* clean (110) surface of molybdenum, C atom (bonded to 2 H, N and C; one of 6 alike) of intact adsorbed Ta(NtBu)(NEt2)3, at a coverage of 0.65/nm²: PBEsol ΔSCF on r2SCAN+rVV10 geometries (remark: not checked against measurements) core-level C 1s binding-energy shift (relative to C bonded to 2 H, N and C in gaseous Ta(NtBu)(NEt2)3, a mean over 6 such atoms, after adding the adsorbate-free surface's work function) -0.67 eV
* amorphous In-Ga oxide (In:Ga = 2:1), O atom (neighbours In at 2.07 Å (which has 5 O), In at 2.08 Å (5 O), In at 2.24 Å (6 O)), defect-free, quenched sample 5, 1 eV broadening, energy scale calibrated to ZnO's measured peak: LAK with a full core hole on r2SCAN geometries (remark: such values missed their lab check; a learned potential made the glass) X-ray absorption onset E_onset at the O K edge (0.25 Mb criterion) 530.64 eV, center of gravity of the O K-edge absorption from 528 to 548 eV 538.23 eV, O K-edge XAS peak position (1st of 3 peaks) 532.7 eV, O K-edge NEXAFS peak energy (2nd peak out of 3) 537.1 eV, position of the 3rd of 3 oxygen K-edge X-ray absorption peaks 539.8 eV
* Ir(100) bearing a layer of Ir adatoms, slab area 1.19 × 10⁻¹⁴ cm² per cell: optB88-vdW//rev-vdW-DF2 (remark: not checked against measurements; lies above a mixture of thinner and denser layers in rev-vdW-DF2) adsorbate formation energy averaged over the layer, 2.5 nm⁻², taking Ir(s) as the zero of energy for Ir 0.37 eV, adsorbate formation energy averaged over the layer, 5.0 nm⁻², taking Ir(s) as the zero of energy for Ir 0.28 eV, adsorbate formation energy averaged over the layer, 7.6 nm⁻², taking Ir(s) as the zero of energy for Ir 0.19 eV, adsorbate formation energy averaged over the layer, 10.1 nm⁻², taking Ir(s) as the zero of energy for Ir 0.10 eV
* tetragonal MoSi2 [No. 139], Mo on Si's site paired with one Si vacancy: PBEsol (remark: the same calculation in r2SCAN missed its lab check on diffusion in compounds; a lower path may exist; uses lower magnetic states in which it wasn't relaxed) migration barrier along c 2.96 eV
* triclinic ordered GeSe0.75S0.25 [No. 2], Ba_Ge, ordered alloy, 2i site, 1 S + 2 Se nearest neighbours at a mean 2.53 Å, under the growth conditions most favourable to the defect, Δμ_Ba = -5.01 eV, Δμ_Ge = 0 eV: r2SCAN+rVV10 with HSE06 band edges (remark: not checked against measurements) E_f(q = 0, EF = E_VBM) 1.07 eV, midgap formation energy 1.07 eV
* θ-Al2O3 [No. 12], F_O-Hf_Al complex, minimum-energy configuration at every charge state: r²SCAN (remark: not checked against measurements) (−/0) charge transition level above the VBM 4.48 eV, ∂(ε(0/-1) − E_VBM)/∂P 12 meV/GPa, pressure coefficient of the (0/-1) transition level relative to the conduction band, as depth below the CBM 32 meV/GPa
* gaseous MnCl(CO)3, name: tricarbonylchloromanganese: binary-encounter-Bethe (BEB) theory on G0W0 levels//ωB97X-D3(BJ) (remark: not checked against measurements) maximum total ionisation cross section by electron impact 15.6 Å², electron impact energy at maximum σ_ion 92 eV
* cubic GaP [No. 216], recoiling Ga atom, coordination 4 P, 144-atom box, 0 K, recoil angle ≈3° to [100] and 53° to a PKA-to-neighbor bond vector, impact parameter b = 1.8 Å for P 4.2 Å ahead: r2SCAN molecular dynamics (remark: not checked against measurements; from the kinematics of one head-on collision with a free atom) threshold H ion energy for any lasting displacement damage 320 eV, threshold He ion energy for any lasting displacement damage 87.6 eV, threshold B ion energy for any lasting displacement damage 38.7 eV, threshold F ion energy for any lasting displacement damage 26.7 eV, threshold Ar ion energy for any lasting displacement damage 19.4 eV, threshold As ion energy for any lasting displacement damage 18.0 eV
* amorphous indium zinc oxide with an atomic In:Zn ratio of 1:1, O atom (bonded to 2 In and 1 Zn; to 2 In and 2 Zn without the defect; 2.83 Å from the defect) at an O vacancy holding one H (charge +1; as H on metal; the missing O was bonded to 3 In and 1 Zn; nearest metals Zn at 1.8 Å, In at 2.2 Å, In at 2.3 Å, In at 2.8 Å and In at 2.9 Å): LAK on r2SCAN geometries (remark: such values missed their lab check; a learned potential made the glass) ¹⁷O quadrupole coupling C_Q (eQV_zz/h) -4.57 MHz
* an N vacancy with added 2 H near the interface of Al2O3 on GaN(0001), 0.9 Å into the GaN from interface 2, the N face, (000-1), of GaN against Al2O3: TASK (remark: one site in one model; a metastable level in HSE06; the passivant doesn't stay bonded at the defect; includes a wider rearrangement of the stack; the defect moves or rebonds away from this site; an unsure charge correction; the same calculation in HSE06 missed its lab check) Fermi level position above the GaN VBM where the stable charge state changes between +5 and +4 2.11 eV
* B- and P-doped silica glass with B:P:Si = 3:2:14 (simulated as Si28B6P4O75), reaction P=O + H2 → P(H)-OH of one molecule with one P=O bond, at one 1.46 Å bond picked for a low transition state, with the attacked P bonded to O at 1.46, O at 1.56, O at 1.57 and O at 1.58 Å, and the double bond's O to 1 P: PBE0-D3(BJ) on r2SCAN+rVV10 geometries (remark: the same calculation in r2SCAN+rVV10 missed its lab check on reaction energies; the glass is a bond-switching model) reaction energy ΔE referenced to the isolated molecule and the bare glass, negative if favorable 0.25 eV
* acid dissociation [Fe(C4H5O6)(H2O)4]⁺(aq) ⇌ [Fe(C4H4O6)(H2O)3](aq) + H2O + H⁺(aq), ligand, in any protonation state: L-tartrate: ωB97M-V/SMD//B3LYP-D4 with 12 explicit outer waters (remark: this method missed its lab check; the method's mean absolute error on like measurements is 1.6 log units) pKa value at 25 °C 1.6, standard Gibbs free energy of reaction at 25 °C 9.1 kJ/mol
* α-cristobalite SiO2(101) surface with 4.9 single silanol groups/nm², reaction O-As(NMe2)2* + H2O → O-As(NMe2)(OH)* + HNMe2 (co-reactant's ligand exchange; following O-H* + As(NMe2)3 → O-As(NMe2)2* + HNMe2; the grafted As is bonded to one O of the surface), simulation box cross-sectional area: 1.63 nm2: transition-state theory on RPBE//r2SCAN+rVV10 (remark: r2SCAN+rVV10 missed its lab check on barriers) log10 of the number of barrier crossings per second per free site from the gas at 1 Torr and 100 °C -11.9, log10 of the number of barrier crossings per second per free site from the gas at 1 Torr and 200 °C -9.0, log10 of the number of barrier crossings per second per free site from the gas at 1 Torr and 300 °C -7.1, log10 of the number of barrier crossings per second per free site from the gas at 1 Torr and 400 °C -5.7, base-10 logarithm of the forward reaction rate constant (s⁻¹) from the adsorbed complex at 100 °C -5.2, base-10 logarithm of the forward reaction rate constant (s⁻¹) from the adsorbed complex at 200 °C -1.5
* gas-phase ligand exchange via proton transfer Ti(CH3)Cl3 + CH3CH(CH3)OH → Ti(CH3CH(CH3)O)Cl3 + CH4: transition-state theory with Eckart tunneling on PW6B95-D3(BJ)//ωB97X-D3(BJ) (remark: the same calculation in ωB97M-V missed its lab check on rates) log10(k∞/cm³ molecule⁻¹ s⁻¹) at 100 °C -19.7, log10(k∞/cm³ molecule⁻¹ s⁻¹) at 200 °C -19.0, log10(k∞/cm³ molecule⁻¹ s⁻¹) at 300 °C -18.5, log10(k∞/cm³ molecule⁻¹ s⁻¹) at 400 °C -18.1
* interstitial Cl in amorphous In-Ga-Zn oxide (In:Ga:Zn = 5:1:3), mean over sites, Fermi level at the conduction band minimum, against ½Cl2: HSE06 (relaxed in HSE06) (remark: a learned potential made the glass; not checked against measurements) defect formation energy, q = -1 -0.50 eV
* diamond (C), Cr_C, defect charge +1, spin magnetic moment 1 μB: r2SCAN + T-matrix (remark: not checked against measurements; leaves out scattering by the defect's spin or reorientation; rough, as its electronic state depends on the k-points; sensitive to a small gap between the defect's levels) ν_res, lowest resonant scattering frequency of phonons, sharp or broad, from phase shifts 5.8 THz
* Nb(110) surface carrying 3.3 adsorbed nitrogen atoms per nm², with no termination before adsorption, reaction NH3(g) → N(surface) + 3/2 H2(g), periodic surface cell, 0.92 nm² in area: rev-vdW-DF2//r2SCAN+rVV10 (remark: r2SCAN+rVV10 missed its lab check) coverage-averaged reaction energy, 0 → this coverage -1.98 eV
* first transition state in the aqueous cleavage of the Si-Si bond of Si(OH)3-SiH2CH3 (a cluster model of carbon-doped silicon) by HF, 3 further explicit waters, etchant at 1 mol/L, associative path; at this point: Si-F forms: B3LYP-D4/C-PCM internuclear distance of the scissile Si–Si bond to the leaving group 2.335 Å, imaginary frequency (absolute value) 117 cm^-1, length of the forming Si–F bond 2.096 Å, attack angle relative to the bond to the leaving group 80 deg
* hydroxylated rutile SnO2(110), with 4.7 terminal OH and 4.7 bridging OH per nm², reaction O-H* + Sn(OMe)4 → O-Sn(OMe)3* + MeOH (first ligand exchange), 1.29 nm² cell: transition-state theory on ωB97M-V//r2SCAN+rVV10 (remark: r2SCAN+rVV10 missed its lab check on barriers; a barrierless path may exist; a lower path may exist; other bonds change too; sensitive to the slab's thickness; the products lie above the transition state) log10 of the surface reaction rate constant in s⁻¹, starting from the adsorbed state, at 100 °C 6.3, log10 of the surface reaction rate constant in s⁻¹, starting from the adsorbed state, at 200 °C 7.7, log10 of the surface reaction rate constant in s⁻¹, starting from the adsorbed state, at 300 °C 8.6, log10 of the surface reaction rate constant in s⁻¹, starting from the adsorbed state, at 400 °C 9.2
* AlN(10-10), with one NH2 on each top Al and one H on each top N, reaction N-AlEt2* + NH2 → N-AlEt(CH2CH2)* + NH3 (hydrogen abstraction by a radical; following N-H* + AlEt3 → N-AlEt2* + C2H6; the grafted Al is bonded to one N and one NH2 of the surface), 0.93 nm² cell: r2SCAN+rVV10 (remark: not checked against measurements) net energy change from isolated reactants to isolated products -0.66 eV, E(adsorbed products before desorption) − E(separated reactants) -1.10 eV, desorption energy of the gas-phase product 0.44 eV
* V_O–F complex near the interface of Al2O3 with As-terminated In0.5Ga0.5As(001), a-Al2O3, 1.8 Å from interface 1 = upper As-terminated In0.5Ga0.5As(001) surface in contact with Al2O3: HSE06 (remark: one site in one model; not checked against measurements) energy change upon passivation, with atoms supplied by or released as F2 molecules and the Fermi energy at the center of the In0.5Ga0.5As bandgap (negative when exothermic) -5.20 eV, reaction energy of passivation by HF with 1/2 H2 released (negative if exothermic), EF at mid-gap of In0.5Ga0.5As -2.30 eV
* amorphous AlOF, ligand transfer F* + GaCl3 → Cl* + GaFCl2, which hands Cl to a top Al atom (originally bonded to 4 F and 2 O), 1.39 nm² cell: HSE06-D3(BJ)//r2SCAN+rVV10 (remark: not checked against measurements; one site of one small amorphous model; the starting site has a lower form) energy of adsorption before the reaction step (negative if bound) -1.50 eV, energy of reaction between the separated reactants and the separated products 0.62 eV
* amorphous In-Ga-Zn-O (In:Ga:Zn = 4:1:1), O atom (bonded to 2 In and 1 Ga; 3.52 Å from the defect) at interstitial H (charge +1; as a hydroxyl; nearest metals Zn at 2.3 Å, Ga at 2.5 Å, In at 2.6 Å, In at 3.4 Å and In at 3.4 Å): r²SCAN (remark: such values missed their lab check; a learned potential made the glass; includes a lasting rearrangement of the glass) ¹⁷O quadrupole coupling C_Q (eQV_zz/h) 4.62 MHz, quadrupolar asymmetry 0.61
* ZrO2 with the monoclinic P21/c structure and dual cation substitution by Zn (6.25%) and Mo (6.25%), zero stress, one Zr28Zn2Mo2O64 special quasirandom structure (SQS): HSE06 (remark: not checked against measurements) calculated Eg (counting any defect levels) 3.4 eV
* the aqueous cleavage of the Ge-Ge bond of Ge(GeH3)(OH)2-GeH3 (a cluster model of germanium) by OH⁻, 2 further explicit waters, etchant at 1 mol/L, associative path: ωB97M-V/SMD//B3LYP-D4 (remark: this method missed its lab check; the change with temperature is unreliable; ωB97M-V's barriers for Ge and SiGe are far above those from measured etch rates) ΔG‡(80 °C, largest rise from reactants or any earlier minimum) 69.5 kJ/mol, log10 of the per-bond transition state theory rate in s⁻¹ at 80 °C in 1 M etchant 2.6
* bilayer of α-In2Se3-type In2S3 (fourfold side down) sliding from AbBcA BaAcB to AbBcA CbBaC stacking, sites labeled bottom to top, uppercase for anions and lowercase for cations: optB86b-vdW (remark: not checked against measurements; rough, as the gap is nearly or fully closed; a layer's own planes slip at some shifts, so it may keep its form only by symmetry; this method probably binds layers somewhat too strongly) interlayer binding energy (in AbBcA BaAcB stacking) 19.62 meV/Å²
* baddeleyite (O2Zr), N_O-Nb_Zr complex, charge -1, spin 1/2, on the O site with 4 Zr at a mean 2.21 Å, about C1 symmetry, nucleus: O with 3 Zr at 2.13 to 2.25 Å and 1 Nb at 2.28 Å, 2.28 Å from the atom with the most spin: HSE06 isotropic ¹⁷O hyperfine constant A_iso -1.22 MHz, axial component of the ¹⁷O hyperfine tensor, (A∥ − A_iso)/2 -2.84 MHz, ¹⁷O quadrupole coupling constant 0.54 MHz, η_EFG 0.39, spin density integrated over the atom's Voronoi cell 0.023 electrons, spin-up minus spin-down p occupation in the atom's PAW sphere 0.005 electrons
* aqueous-phase conversion of [Pb(CH2N5)(H2O)4]⁺ to [Pb(CH2N5)(OH)(H2O)3] with release of H⁺, ligand, in any protonation state: 5-aminotetrazolate: ωB97M-V/SMD//B3LYP-D4 with 12 explicit outer waters plus a DLPNO-CCSD(T) correction found without them (remark: the same calculation in ωB97M-V/SMD missed its lab check; the method's mean absolute error on like measurements is 1.9 log units) pKa value at 25 °C 6.8
* Zr(OH)3-NHZr(OH)3 + H2O reaction (aq, Zr–N cleavage, cluster model of oxidized Zr nitride surface), pure-water hydrolysis, 3 explicit water molecules added: ωB97M-V/SMD//B3LYP-D4 (remark: this method missed its lab check; rough, as its top isn't a saddle; the metal has fewer neighbors than in many solids, so may react far more easily than its film; the metal may hold too few waters; ωB97M-V's barriers on metals are below measured ones; forms with a further bridge, which can be much lower, were left out) gas-phase electronic energy term in the Gibbs free energy barrier ΔG‡ at 25 °C 77.1 kJ/mol, contribution of implicit solvation to the free energy of activation at 25 °C -26.4 kJ/mol, ZPE contribution to ΔG‡ at 25 °C 0.9 kJ/mol, thermal enthalpy contribution to the Gibbs free energy of activation at 25 °C -3.3 kJ/mol, −TΔS contribution to ΔG‡ at 25 °C 5.9 kJ/mol
* bare anatase TiO2(101), reaction NH3 → NH2* + H* (dissociative adsorption), 1.16 nm² cell: transition-state theory on HSE06-D3(BJ)//r2SCAN+rVV10 (remark: r2SCAN+rVV10 missed its lab check on barriers) log10 of the number of barrier crossings per second per free site from the gas at 1 Torr and 400 °C 1.7, base-10 logarithm of the forward reaction rate constant (s⁻¹) from the adsorbed complex at 100 °C -4.7, base-10 logarithm of the forward reaction rate constant (s⁻¹) from the adsorbed complex at 200 °C -1.2, base-10 logarithm of the forward reaction rate constant (s⁻¹) from the adsorbed complex at 300 °C 1.1, base-10 logarithm of the forward reaction rate constant (s⁻¹) from the adsorbed complex at 400 °C 2.7
* wurtzite GaN [P63mc], Li on Ga's site next to Sn on Ga's site, charge -1, Cs symmetry, local vibrational mode: the 7th highest of 9, in a phonon gap: r²SCAN (remark: its lab check passed, but had no case like this) harmonic isotope shift for ⁷Li → ⁶Li substitution at the defect Li site 8.3 cm^-1
* 2H-WS2 [P63/mmc], vacancy of S next to a vacancy of W, 2H polytype, at the measured lattice, charge -2: r²SCAN (remark: such values missed their lab check, which had only other elements; the ground state's spin is unsure) ΔEB(S 2p) w.r.t. perfect bulk (initial-state approx., 1 atom, 3.9 Å from defect center) -0.40 eV, average change in sulfur 2p binding energy from its perfect-crystal value for 2 atoms 4.0 Å from the defect center (initial-state approximation) -0.79 eV, average change in tungsten 4f binding energy from its perfect-crystal value for 2 atoms 4.0 Å from the defect center (initial-state approximation) -0.67 eV